DFT results

Compound & Space group & Case & Method & Remark & Result \\
\hline
In$_5$N$_3$As$_2$ & I4/mmm, No. 139 & at 3 GPa & OFR2 & - & density of states within about 0.2 eV of the Fermi level 0.411 states/eV per atom \\
FeIrPt6 & I4/mmm & +2% biaxial strain in the (001) plane & rMS-RPBEl & - & density of states within about 0.2 eV of the Fermi level 0.826 states/eV per atom; spin polarisation near the Fermi level 12.30 %; largest spin moment on one atom 3.398 μB; energy relative to the unstrained cell 13.51 meV/atom; mean in-plane stress, positive in tension 7.142 GPa \\
Al$_2$NiRu & P4/mmm, No. 123 & - & LDA+SOC & - & density of states within about 0.2 eV of the Fermi level 0.351 states/eV per atom \\
B2 MnNi & - & -1% [001] uniaxial strain & HSE & - & density of states within about 0.2 eV of the Fermi level 0.133 states/eV per atom; spin polarisation near the Fermi level 100 %; largest spin moment on one atom 4.070 μB; energy relative to the unstrained cell 0.311 meV/atom; uniaxial stress, positive in tension -1.223 GPa \\
NiCo$_4$ & Immm, No. 71 & - & BEEF-vdW & - & density of states within about 0.2 eV of the Fermi level 1.163 states/eV per atom; spin polarisation near the Fermi level -75.56 %; largest spin moment on one atom 1.721 μB \\
VPtHfS$_6$ & P312, No. 149 & at the lattice parameters of HfZrVS$_6$ & vdW-DF-C09 & - & density of states within about 0.2 eV of the Fermi level 0.429 states/eV per atom; spin polarisation near the Fermi level 98.56 %; largest spin moment on one atom 1.156 μB \\
LuGe & Cmcm & - & HISS & - & density of states within about 0.2 eV of the Fermi level 0.339 states/eV per atom; mean Fermi velocity 6.636 10⁵ m/s; shear modulus (Hill average) 62.91 GPa; Young's modulus (Hill average) 153.4 GPa; Poisson's ratio (Hill average) 0.220; longitudinal speed of sound in a polycrystal 4.235 km/s \\
BiNb$_2$S$_6$ & C2/m, No. 12 & biaxial ε$_∥$ = -1%, (001) plane & r²SCAN & - & density of states within about 0.2 eV of the Fermi level 0.149 states/eV per atom; energy relative to the unstrained cell 2.104 meV/atom; mean in-plane stress, positive in tension -1.379 GPa \\
NbPb2S5Se & P3m1 & - & vdW-DF2 & - & density of states within about 0.2 eV of the Fermi level 0.382 states/eV per atom \\
Ag$_4$Ca$_3$Sr & P3m1, No. 156 & at the lattice parameters of SrCa$_3$Cu$_4$ & r2SCAN+rVV10 & - & density of states within about 0.2 eV of the Fermi level 0.581 states/eV per atom \\
Sn$_2$AuAgCe$_2$ & P3m1, No. 156 & - & r²SCAN & - & density of states within about 0.2 eV of the Fermi level 0.389 states/eV per atom; spin polarisation near the Fermi level 85.80 %; largest spin moment on one atom 0.995 μB \\
Ti$_3$SiB & Cmcm, No. 63 & - & LDA & - & density of states within about 0.2 eV of the Fermi level 0.707 states/eV per atom \\
germanium(II) selenide & Pm-3m, No. 221 & - & rSCAN & - & density of states within about 0.2 eV of the Fermi level 0.559 states/eV per atom; mean Fermi velocity 7.424 10⁵ m/s \\
NiAu4Cu3 & Pmmm & - & HSE & - & density of states within about 0.2 eV of the Fermi level 0.279 states/eV per atom \\
Ni$_2$PtCoW$_2$ & P4mm, No. 99 & - & GGA-PBEsol & - & density of states within about 0.2 eV of the Fermi level 1.067 states/eV per atom; spin polarisation near the Fermi level -23.53 %; largest spin moment on one atom 0.968 μB; orbital moment of the most magnetic element 0.040 μB; shear modulus (Hill average) 106.3 GPa; Young's modulus (Hill average) 282.5 GPa \\
Zr5NiZn4 & P4/mmm & -0.8% biaxial strain in the (001) plane & r²SCAN & doubtful: the average over energy may be far from the value at the Fermi level itself, and can even change the other way & density of states within about 0.2 eV of the Fermi level 0.726 states/eV per atom \\